First-principles data

[ωB97X-D3(BJ)] the transition state of the gas-phase reaction Ru(C2H5)Cp(CO)2 + Si(OH)(NH2)3 → Ru(OSi(NH2)3)(C2H5)(CO)2 + CpH, singlet path; second reactant: a molecular model of a silanol on nitride; surface modeled: silicon nitride (remark: another of the model's groups binds in the highest saddle, which may lie too low): magnitude of the imaginary frequency = 1374 cm-1, Ru-N distance (additional bond between the two reactants) = 2.17 Å, Ru-N Mayer bond order (additional bond between the two reactants) = 0.39, total Hirshfeld charge on the first reactant's atoms = -0.06 e
[ωB97X-D3(BJ)] transition state of the gas-phase protolysis TiCpCl3 + HCOOH → Ti(HCOO)CpCl2 + HCl, S = 0 pathway: magnitude of the imaginary frequency = 161 cm-1, total Hirshfeld charge on the first reactant's atoms = 0.06 e
[ωB97X-D3(BJ)] GaF3 + AlH3 → GaHF2 + AlH2F TS (ligand exchange, gas phase), step 2 of 2 on the singlet surface: magnitude of the imaginary frequency = 100 cm-1, total Hirshfeld charge on the first reactant's atoms = -0.29 e
[ωB97X-D3(BJ)] SnCl4 + Al(CH3)3 → Sn(CH3)Cl3 + Al(CH3)2Cl TS (ligand exchange, gas phase), S = 0 pathway: magnitude of the imaginary frequency = 91 cm-1, total Hirshfeld charge on the first reactant's atoms = 0.16 e
[ωB97X-D3(BJ)] GeH4 + HCl → GeH3Cl + H2 TS (protolysis, gas phase), S = 0 pathway: magnitude of the imaginary frequency = 986 cm-1, Ge-H distance (additional bond between the two reactants) = 1.93 Å, Ge-H Mayer bond order (additional bond between the two reactants) = 0.20, total Hirshfeld charge on the first reactant's atoms = 0.28 e
[ωB97X-V] the transition state of the gas-phase reaction MoOF4 + cyclo[CH2SiH2CH2SiH2] → MoO(CH2SiH2CH2SiH2F)F3, singlet path; second reactant: a molecular model of a carbosilane ring of two Si; surface modeled: a low-k organosilicate: magnitude of the imaginary frequency = 209 cm-1, total Hirshfeld charge on the first reactant's atoms = -0.07 e
[ωB97X-D3(BJ)] In(CH3)3 + SiH2I2 → In(CH3)2I + SiH2ICH3 TS (ligand exchange, gas phase), S = 0 pathway: magnitude of the imaginary frequency = 152 cm-1, total Hirshfeld charge on the first reactant's atoms = 0.14 e
[ωB97X-D3(BJ)] transition state of the gas-phase ligand exchange Ir(hfac)(CO)2 + AlH3 → IrH(CO)2 + AlH2(hfac), singlet path, step 2 of 2; hfac: hexafluoroacetylacetonate: magnitude of the imaginary frequency = 68 cm-1, Ir-Al distance (additional bond between the two reactants) = 2.83 Å, Ir-Al Mayer bond order (additional bond between the two reactants) = 0.26, total Hirshfeld charge on the first reactant's atoms = 0.05 e
[ωB97X-D3(BJ)] TS for the gas-phase reaction of Si(OCH3)3(CH2CH2CH3) with HOSiH2OSiH2OH to give Si(OCH3)2(CH2CH2CH3)(OSiH2OSiH2OH) and CH3OH, singlet path; path: proton relay through the neighboring OH; second reactant: a molecular model of a pair of neighbouring silanols; surface modeled: silica: magnitude of the imaginary frequency = 1018 cm-1, total Hirshfeld charge on the first reactant's atoms = 0.12 e
[ωB97X-D3(BJ)] MoBr4 + SiH2Cl2 → MoBr3Cl + SiH2BrCl TS (ligand exchange, gas phase), triplet pathway: magnitude of the imaginary frequency = 130 cm-1, total Hirshfeld charge on the first reactant's atoms = 0.07 e, net spin population on the first reactant's atoms = 1.93
[ωB97X-D3(BJ)] the transition state of the gas-phase reaction Ru(C2H5)Cp(CO) + B(OH)(OSiH3)2 → RuH(OB(OSiH3)2)(C2H5)Cp(CO), singlet path; second reactant: a molecular model of boron's hydroxyl; surface modeled: silica: magnitude of the imaginary frequency = 1109 cm-1, total Hirshfeld charge on the first reactant's atoms = 0.26 e
[ωB97X-D3(BJ)] TS of the silylation MoCl4(g) + SiH4(g) → Mo(SiH3)Cl3(g) + HCl(g), triplet pathway: magnitude of the imaginary frequency = 796 cm-1, Mo-H distance (additional bond between the two reactants) = 1.84 Å, Mo-H Mayer bond order (additional bond between the two reactants) = 0.28, total Hirshfeld charge on the first reactant's atoms = -0.11 e, net spin population on the first reactant's atoms = 1.97
[ωB97X-D3(BJ)] gas-phase RhCl(CO) + NH3 → RhH(NH2)Cl(CO) oxidative addition transition state, triplet pathway: magnitude of the imaginary frequency = 1152 cm-1, total Hirshfeld charge on the first reactant's atoms = -0.02 e, net spin population on the first reactant's atoms = 1.53
[ωB97X-D3(BJ)] transition state of the gas-phase silylation SiH2Cl2 + SiH2Cl2 → SiH2ClSiHCl2 + HCl, S = 0 pathway: magnitude of the imaginary frequency = 1016 cm-1, Si-H distance (additional bond between the two reactants) = 1.69 Å, Si-H Mayer bond order (additional bond between the two reactants) = 0.28, total Hirshfeld charge on the first reactant's atoms = -0.14 e
[ωB97X-D3(BJ)] the transition state of the gas-phase oxidative addition W(CO)5 + H2O → WH(OH)(CO)5, singlet path: magnitude of the imaginary frequency = 1200 cm-1, C-H distance (additional bond between the two reactants) = 1.78 Å, C-H Mayer bond order (additional bond between the two reactants) = 0.17, total Hirshfeld charge on the first reactant's atoms = 0.14 e
[ωB97X-D3(BJ)] TS of the silylation TiBr4(g) + SiH2Cl2(g) → Ti(SiHCl2)Br3(g) + HBr(g), S = 0 pathway: magnitude of the imaginary frequency = 462 cm-1, Ti-H distance (additional bond between the two reactants) = 2.11 Å, Ti-H Mayer bond order (additional bond between the two reactants) = 0.14, Br-Si distance (additional bond between the two reactants) = 2.97 Å, Br-Si Mayer bond order (additional bond between the two reactants) = 0.14, total Hirshfeld charge on the first reactant's atoms = 0.01 e